formula	symmetry	system	theory	result
L10 NiFe (110) surface	P4/mmm	8.7 Å thick layer	PBE	net magnetic moment μ 1.70 μB/atom
cubic indium mononitride	-	neutral vacancy on the indium sublattice, 32 atoms per supercell	LDA	total magnetic moment per cell 3 μB; maximum local spin moment 0.548 μB
orthorhombic InSc2N3 (001) surface	Immm	4.8 Å thick layer	PBE	calculated band gap 0.00 eV
Cu	-	(001) film, about 7 Å thick	PBEsol	lattice parameter a 2.531 Å; nearest-neighbor distance averaged over all atoms 2.489 Å; separation of the outermost nuclei along the surface normal 5.256 Å